DFT results

According to HSE06-D3(BJ)//r2SCAN+rVV10, the reaction MoF6 → MoF5* + F* (with one of the surface's OH pulled off it and onto the Mo, so that the unit has no bond to the surface) on amorphous MoO3 with 4.1 OH per nm² (a model of molybdenum's native oxide) (1.46 nm² cell) (remark: not checked against measurements; a product has no bond to the surface, and might desorb; one patch of a glass that a learned potential made) has a ΔE_rxn (separated reactants → adsorbed products) of -0.66 eV.

At the r2SCAN-D4//ωB97X-D3(BJ) level, the gas-phase dissociative ionization e⁻ + P(OMe) → P + OCH3⁺ (rearranged) + 2 e⁻ (remark: not checked against measurements) shows a reaction threshold energy from thermochemistry at 0 K of 10.63 eV.

At the r2SCAN+rVV10 level, one Ne atom in amorphous SiN:H network in which H makes up 20% of the atoms (Si₄₄N₆₂H₂₆ cell) (at one cell's lowest site, centred 2.94 Å from the nearest atom of the undisturbed glass, closest contact Ne to H 2.94 Å, at rest) (remark: the glass is a bond-switching model) shows a net Bader charge of the neon atom of -0.02 e, a greatest distance moved by any atom of the glass of 0.02 Å and an energy cost of deforming the glass of 0.00 eV.

At the B2GP-PLYP-D3(BJ)//ωB97X-D3(BJ) level, the gas-phase dissociative ionization e⁻ + GaF3(SMe2) → GaF3⁺ + Me2S + 2 e⁻ (remark: not checked against measurements) shows a reaction threshold energy from thermochemistry at 0 K of 15.43 eV.

According to scalar-relativistic ωB97M-V, an isolated pair of neutral Ar and Ni atoms (lowest electronic state found, relative to the separate atoms) (remark: not checked against measurements) has a V(r = 1.1 Å) of 41.02 eV, a V(r = 1.2 Å) of 26.34 eV, a V(r = 1.3 Å) of 16.74 eV, a V(r = 1.4 Å) of 10.52 eV, a V(r = 1.5 Å) of 6.579 eV and a V(r = 1.6 Å) of 4.144 eV.

At the r2SCAN-D4//ωB97X-D3(BJ) level, gaseous GaF3(thf) (name: trifluoro(tetrahydrofuran)gallium) (remark: not checked against measurements) shows a vertical ionization energy of 11.00 eV, an adiabatic ionization energy (AIE) with the cation as a loose complex of fragments of 10.03 eV, an adiabatic electron affinity (anion is a weakly bound complex of fragments) of 0.88 eV and a vertical detachment energy (VDE) of the anion as a loosely bound fragment complex of 3.55 eV.

According to r2SCAN ΔSCF on r2SCAN+rVV10 geometries, a surface Ti atom (bonded to 5 O, and to Br of the adsorbate; 0.5 Å below the adsorbate-free surface's top heavy atom) beside reacted HBr (split into Br (on Ti) and H (on O)) on pristine anatase TiO₂(101) (coverage 0.86 per nm²) (remark: its lab check passed, but had no case like this; other products may be lower; less sure for a transition metal in a compound) has a Ti 2p3/2 core-level shift with respect to the substrate line of -0.10 eV, an initial-state part of BE(Ti 2p3/2) − BE(substrate Ti 2p3/2) of -0.13 eV and a final-state relaxation term in BE(Ti 2p3/2) − BE(substrate Ti 2p3/2) of 0.03 eV.

According to harmonic transition-state theory on RPBE//rev-vdW-DF2, scission of surface-bound HCOOH into surface-bound HCO and OH on Rh(111) has a log10 of the forward rate constant in s⁻¹ at 200 °C of 4.0, a log10 of the forward rate constant in s⁻¹ at 300 °C of 5.4, a log10 of the forward rate constant in s⁻¹ at 400 °C of 6.4, a base-10 logarithm of the per-site reverse rate constant in s⁻¹ at 300 °C and unit coverages of 9.0 and a log10 of the reaction probability per gas-surface collision at 300 °C of -10.5.

According to BEEF-vdW on rescaled rev-vdW-DF2 geometries, one titanium atom incorporated on the nickel sublattice of NiSi at 1.6 Å below the Ni/Si-terminated (010) face (axes b < a < c) (remark: the same calculation in rev-vdW-DF2 missed its lab check on pure metals; a host atom moved far off its site) has a substitution energy of Ti for Ni relative to solid Ti and ferromagnetic bulk Ni of 0.39 eV and a seg. energy (ref. like site at depth 5.0 Å, negative favors this site) of -0.88 eV.

At the r2SCAN+rVV10 level, a lateral Te divacancy within one Te sublayer of suspended monolayer GaTe (remark: such values missed their lab check) shows a (1+/0) donor level above the valence band of 0.11 eV, a donor ionization energy (1+/0) of 1.73 eV, a (+1/0) charge transition level relative to the vacuum level of -5.42 eV, an acceptor ionization energy (0/1-) of 1.04 eV, a (0/1-) acceptor level below the conduction band of 0.81 eV and a (0/-1) charge transition level relative to the vacuum level of -4.50 eV.

According to optB88-vdW//r2SCAN+rVV10, (tert-butyl)phosphine adsorbed on a-SiO₂ with a surface OH coverage of 4.1 per nm² (1.45 nm² cell) (remark: not checked against measurements; one patch of a glass that a learned potential made; the slab has a lower form) has an adsorption energy for molecular (undissociated) adsorption, negative if favourable of -1.03 eV.

At the r2SCAN+rVV10 level, TiO₂ in the anatase structure with Ti-site substitution of 4 Ge per 8 f.u. (one quasi-random cell, stress-free, space group P2221) (remark: not checked against measurements) shows a mean germanium–ligand distance of 1.892 Å, an effective coordination number (ECN) of germanium of 6, a mean titanium–ligand distance of 1.940 Å and an effective coordination number (ECN) of titanium of 6.

At the r2SCAN + Boltzmann transport with a constant mean free path level, Hf1 Pd1 Si1 (#62) (r2SCAN structure, axes b < a < c) (remark: not checked against measurements; its Fermi surface is small, so slight doping could change this greatly) shows an orbital contribution to the transverse MR ratio (3-axis avg., B·λ = 100 T·nm) of 6.0 %, an orbital contribution to the transverse MR ratio (3-axis avg., B·λ = 1000 T·nm) of 180 %, an ordinary (orbital) longitudinal magnetoresistance averaged over three axes at a field–mean-free-path product of 100 T nm of 1.2 % and an ordinary (orbital) longitudinal magnetoresistance averaged over three axes at a field–mean-free-path product of 1000 T nm of 16 %.

According to r2SCAN+rVV10, a surface O atom (bonded to 3 Mg, and to Mg of the adsorbate; level with the adsorbate-free surface's top heavy atom) beside the adsorbed product of the step O-H* + MgCp2 → O-Mg(C5H5)* + CpH on (111) facet of MgO, hydroxylated to 13.1 bridging OH per nm² (coverage 1.09 per nm²) (remark: the product may have lower forms) has a r(O-Mg) of 1.98 Å and an O–Mg bond length to the adsorbate of 1.89 Å.

According to rev-vdW-DF2, CH3CH2CHC adsorbed on Si-terminated C49-TiSi2(021) (axes a < c < b) has a net atoms-in-molecules (AIM) charge of the adsorbate of -2.09 e, a ΔWF on adsorption, 1.36 nm² per adsorbate of -0.29 eV and a maximum harmonic vibrational wavenumber of the adsorbate of 3013 cm^-1.

According to PBEsol on HSE06 geometries, a ruthenium dopant on a hafnium site (Ru_Hf) in baddeleyite-type HfO₂ (charge +2, spin 1, about C1 symmetry, nucleus: O with 1 Ru at 1.91 Å and 2 Hf at 2.19 Å, 1.91 Å from the atom with the most spin) has a ¹⁷O isotropic hyperfine coupling constant of -3.84 MHz, a uniaxial hyperfine constant b of the oxygen-17 nucleus (A∥ = a + 2b) of -12.7 MHz, a quadrupolar coupling constant χ of oxygen-17 of -5.65 MHz and a net unpaired spin inside the atomic Voronoi polyhedron of 0.228 electrons.